Computed values

[r2SCAN] F segregant at the Σ11 (113)[1-10] STGB in fcc Cu, one solute per 0.85 nm² of boundary area (remark: this method missed its lab check): segregation energy at the most stable site, relative to a substitutional site in bulk Cu (negative = favorable segregation) = -0.47 eV